First-principles data

1. trigonal AtBr₇Pb₄ in P3m1: r2SCAN+rVV10 distance to the convex hull 38 meV atom⁻¹, mass per unit volume 6.11 g/cm^3, SOC-corrected formation energy -0.855 eV per atom
2. rhombohedral AgAuBa₆Pt₂ in R3: r²SCAN gold 5d occupation number per atom 9.9, Au 5d-band center vs. EF (occupied states) -4.68 eV
3. hexagonal Cr₃CsSe₃ in P6₃/m: r²SCAN DOS effective mass md* of the conduction band 3.3 mₑ, effective density of states for electrons at T = 300 K 1.5e+20 cm⁻³, energy separation to the next conduction band of the same spin 0.02 eV, hole effective mass 6.9 mₑ, DOS effective mass m*_DOS (holes) 9.5 mₑ, 300 K effective density of valence-band states NV 7.3e+20 cm⁻³
4. orthorhombic CuF₅Fr in Immm: r²SCAN total magnetic moment per atom 0.00 μ_B/atom
5. monoclinic NbO₄Tl in P2/c: r²SCAN shear modulus G 48.7 GPa, tensile modulus 132 GPa, Poisson's ratio 0.35, mass per unit volume 7.80 g/cm^3, bulk modulus 147 GPa, universal anisotropy 0.36
6. monoclinic CuIrMg₂O₆ in P2₁/c: r2SCAN+U NN Cu–O separation 1.89 angstrom, NN Ir–O separation 1.90 angstrom, NN Mg–O separation 2.01 angstrom
7. La4Bi2SeS in Imma: r2SCAN+rVV10 interband ε2 at 3 eV 10, interband ε2 at 5 eV 7.4
8. triclinic C₄H₂₀MnN₄O₁₈V₆ in P-1: HSE06 magnitude of the largest Mn magnetic moment within atomic spheres 4.18 Bohr magnetons
9. monoclinic Cs₃F₆Np in C2/m: r2SCAN shifted to the HSE06 gap long-wavelength refractive index 1.50, ion-clamped dielectric constant 2.26, real part of the complex refractive index at 589 nm 1.52, long-wavelength birefringence 0.022, double refraction for 589 nm light 0.031, direct absorption edge (α = 1 μm⁻¹) 4.21 eV
10. tetragonal AuCuSc in I4mm: r²SCAN scandium 3d occupation number per atom 2.0, Sc 3d-band center vs. EF (occupied states) -2.41 eV, copper 3d occupation number per atom 9.7, Cu 3d-band center vs. EF (occupied states) -2.97 eV, gold 5d occupation number per atom 9.6, Au 5d-band center vs. EF (occupied states) -5.25 eV
11. tetragonal AsGePt₅ in P4/mmm: r²SCAN platinum 5d occupation number per atom 9.0, Pt 5d-band center vs. EF (occupied states) -3.78 eV, germanium 4s occupation number per atom 1.6, Ge 4s-band center vs. EF (occupied states) -9.23 eV, germanium 4p occupation number per atom 2.6, Ge 4p-band center vs. EF (occupied states) -5.52 eV
12. orthorhombic Ge₅Nd₂Pd₃ in Ibam: r²SCAN neodymium 5d occupation number per atom 2.2, Nd 5d-band center vs. EF (occupied states) -2.78 eV, palladium 4d occupation number per atom 9.2, Pd 4d-band center vs. EF (occupied states) -4.05 eV, germanium 4s occupation number per atom 1.4, Ge 4s-band center vs. EF (occupied states) -9.03 eV
13. monoclinic Cu₄Mg₃Y₂ in C2/m: r²SCAN formation energy -0.14 eV per atom
14. Ti2NbAuN in P4/mmm: r²SCAN average QTAIM charge of Ti 1.41 e, average QTAIM charge of Nb 1.22 e, average QTAIM charge of Au -2.08 e, average QTAIM charge of N -1.97 e
15. C2H10Ga2Ge4N2O12 in P-1: r2SCAN+rVV10 atomic volume 10.1 A^3/atom
16. tetragonal GaMgRh in I4mm: r²SCAN rhodium 4d occupation number per atom 8.6, Rh 4d-band center vs. EF (occupied states) -2.66 eV, gallium 4s occupation number per atom 1.3, Ga 4s-band center vs. EF (occupied states) -6.89 eV, gallium 4p occupation number per atom 2.5, Ga 4p-band center vs. EF (occupied states) -3.49 eV
17. monoclinic AmFe₄Gd₃O₁₂ in Pm: HSE06 theoretical minimum direct band gap 3.17 eV
18. triclinic Cs₂O₁₂Pu₃Ru in P-1: r2SCAN+U Ru magnetic moment 1.43 Bohr magnetons
19. tetragonal H₂KS₂Tl in I4/m: r²SCAN CBM effective mass 0.32 mₑ
20. hexagonal In₃Ir₂PdY₃ in P-62m: r²SCAN yttrium 4d occupation number per atom 2.0, Y 4d-band center vs. EF (occupied states) -2.51 eV, iridium 5d occupation number per atom 8.2, Ir 5d-band center vs. EF (occupied states) -2.33 eV, palladium 4d occupation number per atom 9.3, Pd 4d-band center vs. EF (occupied states) -3.45 eV
21. tetragonal AsCaRu₂Si in I4mm: r²SCAN average interband ε₂ between 800 and 2500 nm 16
22. ThTc2 in P63/mmc: r²SCAN interband ε2 at 3 eV 27, interband ε2 at 5 eV 12
23. tetragonal iron indium selenide in I-4: r2SCAN+rVV10 NN Fe–Se separation 2.45 angstrom, NN In–Se separation 2.60 angstrom
24. orthorhombic CuLa₆Ni₂ in Immm: r²SCAN N_5d(EF) of La in states/(eV·La atom) 0.94, N_4f(EF) of La in states/(eV·La atom) 0.10, N_3d(EF) of Ni in states/(eV·Ni atom) 0.26, N_3d(EF) of Cu in states/(eV·Cu atom) 0.085